First-principles data

When non-crystalline Si–Mg–Al–O (21.5 at.% Si, 13.8 at.% Mg, 3.1 at.% Al and 61.5 at.% O) is calculated with r²SCAN+rVV10 (remark: a learned potential made the glass; this method failed its lab check; its conductivities tend to be low), the diffuson thermal conductivity (Allen-Feldman) at room temperature is 1.01 W/(m K) and the thermal diffusivity a (T = 300 K) is 0.485 mm²/s.
When non-crystalline BC:H (42 at.% B, 48 at.% C and 10 at.% H, mass density 1.727 g cm⁻³) is calculated with r²SCAN+rVV10 (remark: a learned potential made the glass; this method failed its lab check; its conductivities tend to be low), the diffuson thermal conductivity (Allen-Feldman) at room temperature is 1.29 W/(m K) and the thermal diffusivity a (T = 300 K) is 0.721 mm²/s.
When non-crystalline AsTe (atomic ratio As:Te = 11:89) is calculated with r²SCAN+rVV10 (remark: a learned potential made the glass; this method failed its lab check; its conductivities tend to be low), the diffuson thermal conductivity (Allen-Feldman) at room temperature is 0.144 W/(m K) and the thermal diffusivity a (T = 300 K) is 0.127 mm²/s.
We ran r²SCAN+rVV10 on amorphous Hf41Zr32Al27 oxide (remark: a learned potential made the glass; this method failed its lab check; its conductivities tend to be low) and found that its diffuson thermal conductivity (Allen-Feldman) at room temperature is 0.921 W/(m K) and its thermal diffusivity a (T = 300 K) is 0.362 mm²/s.
When amorphous Zn74Si14W12 oxide is calculated with r²SCAN+rVV10 (remark: a learned potential made the glass; this method failed its lab check; its conductivities tend to be low), the diffuson thermal conductivity (Allen-Feldman) at room temperature is 0.660 W/(m K) and the thermal diffusivity a (T = 300 K) is 0.259 mm²/s.
We ran r²SCAN+rVV10 on non-crystalline Si–Y–O (28.2 at.% Si, 6.2 at.% Y and 65.6 at.% O) (remark: a learned potential made the glass; this method failed its lab check; its conductivities tend to be low) and found that its diffuson thermal conductivity (Allen-Feldman) at room temperature is 0.802 W/(m K) and its thermal diffusivity a (T = 300 K) is 0.441 mm²/s.
We ran r²SCAN+rVV10 on amorphous Sb27As17Te50Se6 (remark: a learned potential made the glass; this method failed its lab check; its conductivities tend to be low) and found that its diffuson thermal conductivity (Allen-Feldman) at room temperature is 0.157 W/(m K) and its thermal diffusivity a (T = 300 K) is 0.130 mm²/s.
We ran r²SCAN+rVV10 on amorphous Si63La37 oxide (remark: a learned potential made the glass; this method failed its lab check; its conductivities tend to be low) and found that its diffuson thermal conductivity (Allen-Feldman) at room temperature is 0.616 W/(m K) and its thermal diffusivity a (T = 300 K) is 0.314 mm²/s.